Calculated properties

compound & system & functional & remark & reaction barrier referenced to the separately adsorbed reactants [eV] \\
\hline
Al(CH$_{3}$CH(CH$_{2}$)CH$_{3}$)2(ad) + TiCl$_{4}$(ad) → Al(CH$_{3}$CH(CH$_{2}$)CH$_{3}$)2Cl(ad) + TiCl$_{3}$(ad) on γ-TiAl(110) (Al-terminated) & - & RPBE//rev-vdW-DF2 & may include the slab's own magnetism; the program warned about an electronic state; a lower minimum lies just before the saddle & 0.44 \\
CH$_{3}$C(CH$_{2}$)O* + O* → CH$_{3}$C(CH)O* + OH* on Mo(110) & - & RPBE//rev-vdW-DF2 & - & 1.43 \\
step in which adsorbed AlH(CH$_{3}$)$_{2}$Br and adsorbed ScBr$_{2}$ react to give adsorbed Al(CH$_{3}$)$_{2}$Br and adsorbed ScHBr$_{2}$ on Al/Sc-terminated Al$_{3}$Sc(111) & - & r²SCAN+rVV10//rev-vdW-DF2 & the same calculation in rev-vdW-DF2 missed its lab check; the saddle is only one stage's, and another may be higher; the barrier may be too low, as DFT didn't follow the whole path; DFT didn't follow the whole path; the top lies below the separated reactants or products & -0.04 \\
reaction Ru(Me-amd)2(CO)2* + O* → Ru(Me-amd)(CO)2* + CH3NC(CH3)(O)NCH3* on Ru(10-15) & Me-amd: N,N'-dimethylacetamidinate & rev-vdW-DF2 & this method missed its lab check; a much lower path may exist; only an estimate, as no saddle converged; further bonds break past the saddle & 2.60 \\
reaction Ir(CH2CHCHCH2)(Cp)* + H* → Ir(CH2CHCHCH2)* + CpH* on Ir(211) & - & RPBE//rev-vdW-DF2 & the barrier may be far too high, as the path may not begin at the reactant's lowest pose; DFT didn't follow the whole path & 2.33 \\
elementary step Al(CH$_{3}$)$_{2}$Cl* + TaCl$_{5}$* → Al(CH$_{3}$)$_{2}$Cl$_{2}$* + TaCl$_{4}$* on Al-terminated Al$_{3}$Ta(110) & - & r²SCAN+rVV10//rev-vdW-DF2 & the same calculation in rev-vdW-DF2 missed its lab check; further bonds break past the saddle & 0.78 \\
the reaction AlCl3* + RhCl3* → AlCl4* + RhCl2* on Al/Rh-terminated RhAl(110) & - & r²SCAN+rVV10//rev-vdW-DF2 & the same calculation in rev-vdW-DF2 missed its lab check; close to its periodic image, so may depend on the cell's size; an earlier saddle may be higher; further bonds break past the saddle & 0.19 \\
reaction NH2* + O* → NH* + OH* on Ni/Si-terminated NiSi(010) (axes b < a < c) & - & optB88-vdW//rev-vdW-DF2 & the same calculation in rev-vdW-DF2 missed its lab check & 1.05 \\
the reaction Si2H6* + Br* → SiH3SiH2* + HBr* on Si-terminated C49-TiSi2(021) (axes a < c < b) & - & rev-vdW-DF2 & this method missed its lab check; probably too high; only an estimate, as no saddle converged & 0.59 \\
elementary step CHNC(CH3)NC* + O* → CNC(CH3)NC* + OH* on Ni(111) & - & RPBE//rev-vdW-DF2 & - & 0.91 \\
the reaction Rh(acac)3* + O* → Rh(CH3C(O)CHC(CH2)O)(acac)2* + OH* on Rh(111) & acac: acetylacetonate & r²SCAN+rVV10//rev-vdW-DF2 & the same calculation in rev-vdW-DF2 missed its lab check; the barrier may be too low, as DFT didn't follow the whole path; the slab's lower magnetic state isn't used & 1.04 \\
Langmuir–Hinshelwood step HCl* + O* → OH* + Cl* on Co/Si-terminated CoSi$_{2}$(110) & - & rev-vdW-DF2 & this method missed its lab check; a lower minimum lies just before the saddle; the top lies below the separated reactants or products & -0.20 \\
the reaction TiF4* + H* → TiF3* + HF* on Al-terminated Al3Ti(110) & - & rev-vdW-DF2 & this method missed its lab check; the saddle is only one stage's, and another may be higher; DFT didn't follow the whole path & 2.33 \\
surface reaction Ir(CH$_{2}$CHCH$_{2}$)(ads) + H(ads) → Ir(ads) + CH$_{3}$CHCH$_{2}$(ads) on Si-terminated IrSi(011) (b < a < c setting) & - & optB88-vdW//rev-vdW-DF2 & the same calculation in rev-vdW-DF2 missed its lab check; the saddle is only one stage's, and another may be higher; the barrier may be far too high, as the path may not begin at the reactant's lowest pose; DFT didn't follow the whole path & 1.57 \\
conversion of HI* + O* to OH* + I* over δ-Ni$_{2}$Si(100) with Ni termination (b the shortest axis, c the longest) & - & r²SCAN+rVV10//rev-vdW-DF2 & the same calculation in rev-vdW-DF2 missed its lab check & 0.05 \\
surface reaction NH* + O* → OH* + N* on the Si-terminated Mo$_{5}$Si$_{3}$(110) surface & - & rev-vdW-DF2 & this method missed its lab check & 1.95 \\
Langmuir–Hinshelwood step HCl* + O* → OH* + Cl* on Al/Ni-terminated NiAl(110) & - & RPBE//rev-vdW-DF2 & a lower minimum lies just before the saddle & 0.11 \\
surface reaction NiCl$_{2}$* + H* → NiCl* + HCl* on the Si-terminated NiSi$_{2}$(111) surface & - & rev-vdW-DF2 & this method missed its lab check & 1.60 \\
step in which adsorbed Al(CH$_{3}$)$_{2}$ClF and adsorbed IrF$_{5}$ react to give adsorbed Ir(CH$_{3}$)F$_{5}$ and adsorbed Al(CH$_{3}$)ClF on Al/Ir-terminated IrAl(110) & - & rev-vdW-DF2 & this method missed its lab check; only an estimate, as no saddle converged & 1.74 \\
the reaction Al(C2H5)3Cl* + RuCl3* → Al(C2H5)2Cl* + Ru(C2H5)Cl3* on Al-terminated RuAl(100) & - & r²SCAN+rVV10//rev-vdW-DF2 & the same calculation in rev-vdW-DF2 missed its lab check; a pose with a barely broken bond is lower; a bond is so stretched that an adsorbate may be little more than its pieces; close to its periodic image, so may depend on the cell's size; the barrier may be far too high, as the path may not begin at the reactant's lowest pose; only an estimate, as no saddle converged & 0.78 \\
Si$_{2}$H$_{6}$* + I* → SiH$_{3}$SiH$_{2}$* + HI* on Cu(111) & - & RPBE//rev-vdW-DF2 & an adsorbate has partly split; close to its periodic image, so may depend on the cell's size; only an estimate, as no saddle converged & 1.53 \\
the reaction Si2H6* + Br* → SiH3SiH2* + HBr* on Si-terminated tetragonal WSi2(112) & - & RPBE//rev-vdW-DF2 & a lower path, on which other bonds change too, may exist & 1.51 \\
CCHCHCO* + O* → CCCHCO* + OH* on W(110) & - & r²SCAN+rVV10//rev-vdW-DF2 & the same calculation in rev-vdW-DF2 missed its lab check; the barrier may be too low, as DFT didn't follow the whole path & 2.29 \\
the reaction HI* + O* → OH* + I* on Si-terminated tetragonal MoSi2(112) & - & optB88-vdW//rev-vdW-DF2 & the same calculation in rev-vdW-DF2 missed its lab check; the surface itself rearranges & 0.01 \\
the reaction Ti(NH)I2* + H* → Ti(NH)I* + HI* on N/Ti-terminated TiN(100) & - & rev-vdW-DF2 & this method missed its lab check; only an estimate, as no saddle converged; the top lies below the separated reactants or products & 2.00 \\
the reaction MoI4* + H* → MoI3* + HI* on Si-terminated Mo3Si(110) & - & r²SCAN+rVV10//rev-vdW-DF2 & the same calculation in rev-vdW-DF2 missed its lab check; the barrier may be too low, as DFT didn't follow the whole path & 1.67 \\
reaction CuCl* + Al* → AlCl* + Cu* on Al-terminated θ-CuAl2(001) precovered with 15.7 Al per nm² & supercell area of 1.46 nm² & rev-vdW-DF2 & this method missed its lab check on clean surfaces' barriers; the surface itself rearranges; an adsorbed state may be short-lived; it may split as it lands; the barrier may be too low, as DFT didn't follow the whole path; only an estimate, as no saddle converged & 0.34 \\
step in which adsorbed Al(C$_{2}$H$_{5}$)$_{3}$Cl and adsorbed CoCl react to give adsorbed Al(C$_{2}$H$_{5}$)$_{2}$Cl and adsorbed Co(C$_{2}$H$_{5}$)Cl on Al/Co-terminated CoAl(110) & - & rev-vdW-DF2 & this method missed its lab check; the program warned about an electronic state; the path may rise further; the barrier may be far too high, as the path may not begin at the reactant's lowest pose; only an estimate, as no saddle converged; further bonds break past the saddle & 1.36 \\